Computed values

a-HfO$_2$ slab with 6.7 surface OH per nm², reaction C6H6O3P* + H* → C6H6 + HO3P* at a full inhibitor layer of phenylphosphonic acid (bound by PhPO3H2 + OH* → PC6H5O3* + H* + H2O; 3.3 per nm²), 1.19 nm² cell; HSE06-D3(BJ)//r2SCAN+rVV10 (remark: r2SCAN+rVV10 missed its lab check on layers' densities and losses; one patch of a glass that a learned potential made); energy barrier to reaction: 2.77 eV
amorphous SiO$_2$ surface with an OH density of 4.1 nm⁻² and chemisorbed O-MoH(C$_5$H$_5$)$_2$* formed when MoCp2H2 reacts at O-H* and releases H$_2$, reaction MoH(C5H5)2* + H2 → MoH2(C5H5)2* + H* (with that H on an atom that held the fragment, and then MoC10H12 leaves to the gas), 1.45 nm² cell, gas at 10 Pa; transition-state theory on rev-vdW-DF2//r2SCAN+rVV10 (remark: not checked against measurements; one patch of a glass that a learned potential made; the precursor's own reaction is doubtful; the slab has a lower form); activation energy from the local Arrhenius slope for gaseous product desorption at 250 °C: 1.00 eV; decadic logarithm of the rate constant for release of the gaseous product from the surface in s⁻¹ at 250 °C: 9.0
TiN(111), with a full layer of O in the places of the next N, and H on one O in three, reaction O-H* + Ru(EtCp)2 → O-Ru(EtCp)* + EtCpH (Ru(EtCp)2 = bis(ethylcyclopentadienyl)ruthenium) at a full inhibitor layer of 3-hexyne (bound by hexyne + H* → C6H11*; 3.1 per nm²), less one molecule per cell,, 1.62 nm² cell; optB88-vdW//r2SCAN+rVV10 (remark: not checked against measurements); ΔE, separated reactants → adsorbed products: 1.10 eV; net reaction energy with reactants and products at infinite separation: 1.26 eV
Si(110) covered by a monolayer of hydrogen (one atom bound to each uppermost Si), tetrakis(ethylmethylamido)hafnium adsorbed, 1.25 nm² cell; r2SCAN+rVV10 (remark: not checked against measurements; crowded by its periodic images); adsorption energy for molecular (undissociated) adsorption, negative if favorable: -0.72 eV
bare (110) face of copper, MoCl5 adsorbed on a full inhibitor layer of aniline (bound by aniline → C6H6N* + ½ H2; 3.7 per nm²), less one molecule per cell,, 1.08 nm² cell, gas at 10 Pa; transition-state theory on r2SCAN+rVV10 (remark: not checked against measurements; with estimated vibrations); log10 of the equilibrium fractional coverage of the molecular (non-dissociated) precursor state at 400 °C, ignoring its reactions: 0.0
bare (0001) face of ruthenium, tris(acetylacetonato)rhodium adsorbed on a full inhibitor layer of (dimethylamino)trimethylsilane (bound by SiMe3(NMe2) → SiC5H14N* + ½ H2; 1.9 per nm²), less one molecule per cell,, 1.57 nm² cell; transition-state theory on optB88-vdW//r2SCAN+rVV10 (remark: not checked against measurements; with estimated vibrations); Arrhenius activation energy of molecular desorption at 250 °C: 1.82 eV; log10(k$_{des}$/s⁻¹) for molecular desorption at 150 °C: 1.0; log10(k$_{des}$/s⁻¹) for molecular desorption at 250 °C: 5.2; log10(k$_{des}$/s⁻¹) for molecular desorption at 350 °C: 8.0
bare W(110), reaction SiH(NMe2)3 → Si(NMe2)3* + H* (SiH(NMe2)3 = tris(dimethylamino)silane) at a full inhibitor layer of butanethiol (bound by BuSH → C4H9S* + ½ H2; 6.1 per nm²), 1.48 nm² cell; optB88-vdW//r2SCAN+rVV10 (remark: not checked against measurements; from a constrained structure, not a true saddle; the inhibitors move aside, over an unknown barrier); E$_{TS}$ relative to the separated reactants: 7.83 eV; reaction barrier from the adsorbed state: 8.47 eV